First-principles data

NiCaSiGe2 [I4mm, tetragonal] / DFT (r2SCAN) / density of states within about 0.2 eV of the Fermi level 0.304 states/eV per atom
MnS [Cmc2_1, orthorhombic] / DFT (LDA) / largest spin moment on one atom 4.256 μB; vs experimental value: MnS (α, Fm-3m): ordered moment = 5 μB (for Mn, low temperature, neutron diffraction)
ScPd5Te [P4/mmm], neutral C interstitial, 28-atom cell / r²SCAN+rVV10 / density of states within about 0.4 eV of the Fermi level 0.429 states/eV per atom
Mo2Nb3 [I4/mmm, tetragonal], neutral V_Nb (14-fold site), 25-atom cell / hybrid DFT (HSE06) / density of states within about 0.4 eV of the Fermi level 0.710 states/eV per atom
Zr6C3N2 [C2/m], (110) surface, 14.1 Å film / SG4 / density of states within about 0.2 eV of the Fermi level 0.424 states/eV per atom
AuScBaS3(010) slab [P2_1/m, monoclinic], 5.9 Å film / DFT (PBEsol) / surface energy 0.71 J/m²
TiRu5Al4 [P4/mmm], neutral Ru-on-Al antisite (site 1 of 2), 40-atom cell / hybrid DFT (HSE06) / density of states within about 0.4 eV of the Fermi level 0.463 states/eV per atom
Ag2SiS3 [P21/c] / SevenNet-l3i5 (machine-learned potential) / volume 22.2 Å³ per atom